{"compound": "amorphous InGaZnO4 surface with 6.9 OH groups per nm²", "system": "band of the scissor of SiH2 bonded to two O (one mode per cell) at the reacting site after the step O-H* + O-SiH2(NHtBu)* → (O)2SiH2* + tBuNH2 (earlier: SiH2(NHtBu)2 binds at O-H and loses NHtBu as tBuNH2), simulation cell of 1.2 nm²", "method": "DFT-PBEsol", "remark": "not checked against measurements; one small patch, and a learned potential made the glass; the product may have lower forms; rough, from few k-points", "infrared band strength per cell, summed over the two in-plane axes [km/mol]": 190}
{"compound": "amorphous SiO2 with 4.1 OH per nm²", "system": "band of the O-H stretch of OH bonded to Si (2 modes per cell) at the reacting site before the step O-H* + SiMe3(OEt) → O-SiMe2(OEt)* + CH4, 1.5 nm² cell", "method": "DFT-PBEsol", "remark": "not checked against measurements; one small patch, and a learned potential made the glass", "infrared band strength per cell for out-of-plane polarisation [km/mol]": 67}
{"compound": "β-Si3N4(0001) with 6.0 NH2/nm² and 6.0 NH/nm²", "system": "band of the Si-N stretch of NH2 bonded to Si (mixed with the motion of the slab's own bonds; the higher in wavenumber of 2 such; 2 modes per cell) at the reacting site after the step Ru(chd)(CO)3 → Ru(chd)(CO)2* + CO (chd = 1,3-cyclohexadiene), simulation cell of 1.5 nm²", "method": "DFT-PBEsol", "remark": "not checked against measurements; the product may have lower forms", "infrared band strength per cell for out-of-plane polarisation [km/mol]": 33}
{"compound": "hydroxylated α-Al2O3(0001), with 15.3 bridging OH per nm²", "system": "band of the bend of OH bonded to two Al (the lower in wavenumber of 2 such; 2 modes per cell) at the reacting site before the step O-H* + RuCp2 → O-Ru(C5H5)* + CpH, 1.4 nm² cell", "method": "DFT-PBEsol", "remark": "not checked against measurements; less sure, as it couples to atoms that were held; rough, from few k-points", "infrared band strength per cell, summed over the two in-plane axes [km/mol]": 680}
{"compound": "aminated monoclinic HfO2(001), with 3.8 bridging NH2 and 3.8 bridging OH per nm²", "system": "band of the bend of OH bonded to two Hf (the 3rd highest in wavenumber of 3 such; 2 modes per cell) at the reacting site after the step N-H* + MoO2Cl2 → N-MoO2Cl* + HCl, 1.1 nm² cell", "method": "r²SCAN+rVV10", "remark": "not checked against measurements; the product may have lower forms", "infrared band strength per cell for out-of-plane polarisation [km/mol]": 30}
{"compound": "Si(110) surface with all other sites capped by H", "system": "band of the Si-H stretch of SiH bonded to Ge and two Si (one mode per cell) at the reacting site after the step PH3(g) → PH2* + H* (at two bonded surface atoms (bare Ge and bare Ge)), simulation cell of 1.3 nm²", "method": "DFT-PBEsol", "remark": "not checked against measurements; the product may have lower forms", "infrared band strength per cell for out-of-plane polarisation [km/mol]": 5.1}
{"compound": "bare (110)-oriented W", "system": "band of the umbrella of CH3 bonded to C (mixed with the scissor of CH2 bonded to C and Ru; C-C stretch of CH2 bonded to C and Ru; the lower in wavenumber of 2 such; one mode per cell) at the reacting site after the step Ru(dmbd)(CO)3 → Ru(dmbd)(CO)2* + CO* (dmbd = 2,3-dimethylbutadiene), simulation cell of 1.1 nm²", "method": "DFT-PBEsol", "remark": "not checked against measurements; the product may have lower forms", "infrared band strength per cell for out-of-plane polarisation [km/mol]": 0.0}
{"compound": "bare (0001)-oriented Ru", "system": "band of the skeletal bend at C bonded to two C, O and Ru (mixed with the skeletal bend at C bonded to two C and O; the 3rd highest in wavenumber of 4 such; one mode per cell) at the reacting site after the step Cu(acac)2 → Cu(acac)* + acac*, simulation cell of 1.0 nm²", "method": "r²SCAN+rVV10", "remark": "not checked against measurements; the product may have lower forms", "infrared band strength per cell for out-of-plane polarisation [km/mol]": 0.0}
{"compound": "bare (111)-oriented Ir", "system": "band of the umbrella of CH3 bonded to N (mixed with the antisymmetric deformation of CH3 bonded to N; 7 modes per cell) at the reacting site after the step Ti(NMe2)4 → Ti(NMe2)3* + NMe2*, simulation cell of 1.0 nm²", "method": "DFT-PBEsol", "remark": "not checked against measurements; the product may have lower forms", "infrared band strength per cell for out-of-plane polarisation [km/mol]": 2.3}
{"compound": "bare Co(0001)", "system": "band of the C-C stretch of CH bonded to two C (the 2nd highest in wavenumber of 4 such; one mode per cell) at the reacting site after the step aniline → NHPh* + H* (aniline dissociates at a bond to H), 0.8 nm² cell", "method": "r²SCAN+rVV10", "remark": "not checked against measurements; the product may have lower forms", "infrared band strength per cell for out-of-plane polarisation [km/mol]": 0.0}
{"compound": "TiN(111), with a full layer of O in the places of the next N, and H on one O in three", "system": "band of the bend of OH bonded to three Ti (2 modes per cell) at the reacting site before the step O-H* + SiMe3(NMe2) → O-SiMe3* + HNMe2, 0.9 nm² cell", "method": "DFT-PBEsol", "remark": "not checked against measurements; an idealized termination", "infrared band strength per cell for out-of-plane polarisation [km/mol]": 0.0}